At the DFT (r2SCAN) level, P substituting for As at an undissociated screw dislocation in GaAs in F-43m (Burgers vector 1/2⟨110⟩, line along ⟨110⟩, core structure: glide set, reconstructed with a double period, one defect per 16.0 Å of line) (remark: this method missed its lab check in Si) shows a binding energy to the dislocation (positive if they attract, Fermi level 0.14 eV above the valence band) of 0.05 eV and a binding energy to the dislocation (positive if they attract, Fermi level 0.79 eV above the valence band) of 0.05 eV.
At the DD-r²SCAN level, a bismuth–chlorine defect pair (Bi_Si–Cl_i) in c-Si (net magnetization 0 μB (q = +2), 1 μB (q = +1)) (remark: one charge is never the lowest (negative U); the pair isn't bound at some charges; from an extrapolated curve; such values missed their lab check) shows a relaxation energy (charge +1, from the geometry of charge +2) of 0.13 eV and a Huang Rhys factor (charge +1, from the geometry of charge +2) of 9.0.
At the r²SCAN+rVV10 level, a shorted capacitor of tetragonal (P4mm) PbTiO3 (001) between VN(001) electrodes (16 cation planes thick, ending in TiO2 below and PbO above, rock-salt VN strained to fit the film, abrupt single-domain model, polarized away from the top interface, planes counted from the interface that the polarization points away from) (remark: not checked against measurements; the electrode is strained by up to 5.3%) shows a mean cation Bader charge in cation plane 13 of 1.42 e, a mean cation Bader charge in cation plane 14 of 2.27 e, a mean cation Bader charge in cation plane 15 of 1.44 e and a mean cation Bader charge in cation plane 16 of 1.99 e.
According to r²SCAN+rVV10//rev-vdW-DF2, the reaction Ru(chd)(CO)3* → Ru(cyclo[CH2CHCHCHCHCH])(CO)3* + H* on Ru(10-15) precovered with 11.8 H per nm² (1.69 nm² cell, chd: 1,3-cyclohexadiene) (remark: the same calculation in rev-vdW-DF2 missed its lab check on clean surfaces' barriers) has an energy of the transition state relative to the gas-phase reactant of -2.22 eV.
According to r²SCAN+rVV10, the reaction O-H* + SiMe(NMe2)3 → O-SiMe(NMe2)2* + HNMe2 (first ligand exchange) on OH-terminated α-cristobalite SiO2(101) with 4.9 OH nm⁻² as single silanols (lateral cell size 1.63 nm²) (remark: not checked against measurements) has an adsorption energy before reaction (negative if bound) of -1.07 eV, a reaction energy (from the separated reactants to the separated products) of -1.10 eV, a reaction energy (from the separated reactants to the separated products, at the best site found) of -1.38 eV, a reaction energy (from the separated reactants to the adsorbed products, before desorption) of -1.45 eV and a desorption energy of the gaseous product of 0.35 eV.
At the r²SCAN+rVV10 level, one Kr atom in a-Ta2O5 (at one cell's bottleneck, in a ring of 8 Ta and 8 O atoms, centred 1.63 Å from the nearest atom of the undisturbed glass, closest contact Kr to O 2.58 Å, at the transition state) (remark: a learned potential made the glass; bonds of the glass change) shows a harmonic wavenumber of the guest with the glass held still (highest mode) of 240 cm-1 and a harmonic wavenumber of the guest with the glass held still (2nd highest mode) of 140 cm-1.
At the PBEsol at r²SCAN's lattice level, an aluminum–aluminum defect pair (Al_Sc–Al_Sc) in bixbyite Sc2O3 (charge +1, C1 symmetry, atom: the defect's Al with the shorter distance to its nearest O, with 5 O as neighbours) shows a single-atom (Einstein) wavenumber (stiffest axis, with all other atoms held) of 364 cm-1.
At the rev-vdW-DF2 level, the band of the antisymmetric Si-N stretch of NH bonded to two Si (one mode per cell) at the reacting site before the step N-H* + HfCl4 → N-HfCl3* + HCl on β-Si3N4(0001) with 6.0 NH2 and 6.0 NH per nm² (1.5 nm² cell) shows a mean length of the stretching bonds of 1.718 Å.